DFT results

formula; system; functional; remark; thermochemical threshold energy at 0 K [eV]
gas-phase dissociative electron attachment e⁻ + AlH2(hmds) → AlH(hmds)⁻ + H; hmds: bis(trimethylsilyl)amido; ωB97M-V//ωB97X-D3(BJ); not checked against measurements; 2.26
gas-phase dissociative ionization e⁻ + Si(NHMe) → Si⁺ + NHMe + 2 e⁻; -; PBE0-D3(BJ)//ωB97X-D3(BJ); not checked against measurements; 12.30
gas-phase electron-impact dissociative ionization BH(PH₃) + e⁻ → PH₃⁺ + BH + 2e⁻; -; r2SCAN-D4//ωB97X-D3(BJ); not checked against measurements; 11.28
electron-induced loss of a singly charged iodine cation from gas-phase CFBr₂I leaving neutral CFBr₂ and 2 free electrons; -; r2SCAN-D4//ωB97X-D3(BJ); -; 12.08
the gas-phase dissociative ionization e⁻ + MgCl(SMe) → Mg(SMe)⁺ + Cl + 2 e⁻; -; CCSD(T)//ωB97X-D3(BJ); not checked against measurements; 11.83
gas-phase dissociative ionization e⁻ + Nb(NtBu)H → NbH + NtBu⁺ (rearranged) + 2 e⁻; -; B2GP-PLYP-D3(BJ)//ωB97X-D3(BJ); not checked against measurements; 11.75
Br-atom loss on electron ionization of gaseous RuCl₂Br₂ (products: RuCl₂Br⁺ + Br + 2 e⁻); -; PBE0-D3(BJ)//ωB97X-D3(BJ); "not checked against measurements; a ground state's spin is unsure"; 11.32
gas-phase dissociative electron attachment e⁻ + SiH2(OSiMe3) → SiH2⁻ + OSiMe3; -; r2SCAN-D4//ωB97X-D3(BJ); not checked against measurements; 3.26
dissociative electron capture by gaseous CF₃CHFCHF₂ to give CHF₂CHCF₃ + F⁻; parent molecule: 1,1,1,2,3,3-hexafluoropropane; r2SCAN-D4//ωB97X-D3(BJ); not checked against measurements; 1.21
the gas-phase dissociative ionization e⁻ + GaEt2Cl → GaEtCl + C2H5⁺ + 2 e⁻; -; PBE0-D3(BJ)//ωB97X-D3(BJ); not checked against measurements; 10.98
O-atom loss on electron ionization of gaseous HfO(OH) (products: Hf(OH)⁺ + O + 2 e⁻); -; ωB97M-V//ωB97X-D3(BJ); "not checked against measurements; spin-contaminated"; 13.58
the gas-phase dissociative ionization e⁻ + PMe2(NEt2) → PMe(NEt2) + CH3⁺ + 2 e⁻; -; B2GP-PLYP-D3(BJ)//ωB97X-D3(BJ); not checked against measurements; 12.61
gas-phase dissociative ionization e⁻ + Te(vinyl)Cl → Te(vinyl) + Cl⁺ + 2 e⁻; -; ωB97M-V//ωB97X-D3(BJ); not checked against measurements; 15.56
production of OH⁻ plus SiCl(OH)₂ by dissociative attachment of a free electron to vapor-phase SiCl(OH)₃; -; ωB97M-V//ωB97X-D3(BJ); not checked against measurements; 4.09
gas-phase dissociative ionization e⁻ + Mo(NtBu)(NMe2)2 → Mo(NtBu)(NMe2)⁺ + NMe2 + 2 e⁻; -; B2GP-PLYP-D3(BJ)//ωB97X-D3(BJ); "not checked against measurements; a ground state's spin is unsure; spin-contaminated"; 9.67
dissociative electron capture by gaseous InHF to give InH⁻ and atomic fluorine; -; B2GP-PLYP-D3(BJ)//ωB97X-D3(BJ); not checked against measurements; 3.31
gas-phase electron-impact dissociative ionization Si(NH₃) + e⁻ → NH₃⁺ + Si + 2e⁻; -; ωB97M-V//ωB97X-D3(BJ); not checked against measurements; 11.02
gas-phase dissociative electron attachment e⁻ + WOF4(OMe2) → WOF4⁻ + Me2O; -; ωB97M-V//ωB97X-D3(BJ); not checked against measurements; -1.56
gas-phase ion-pair formation e⁻ + ZnMe2 → ZnMe⁺ + CH3⁻ + e⁻; -; B2GP-PLYP-D3(BJ)//ωB97X-D3(BJ); not checked against measurements; 10.36
dissociative electron capture by gaseous BF(OH)₂ to give B(OH)₂⁻ and atomic fluorine; -; CCSD(T)//ωB97X-D3(BJ); not checked against measurements; 6.67
the gas-phase dissociative ionization e⁻ + TiCpBr → TiCp⁺ + Br + 2 e⁻; -; ωB97M-V//ωB97X-D3(BJ); not checked against measurements; 10.26
gas-phase dissociative ionization e⁻ + Ru(CO)3(thf) → Ru(CO)3⁺ + THF + 2 e⁻; thf: tetrahydrofuran; PBE0-D3(BJ)//ωB97X-D3(BJ); not checked against measurements; 8.70
electron-impact ion-pair formation from gas-phase GaCl(NH₂) yielding GaCl⁺ and NH₂⁻; -; PBE0-D3(BJ)//ωB97X-D3(BJ); not checked against measurements; 10.64
gas-phase dissociative ionization e⁻ + ZnMe(SiH3) → Zn(SiH3)⁺ + CH3 + 2 e⁻; -; r2SCAN-D4//ωB97X-D3(BJ); not checked against measurements; 9.86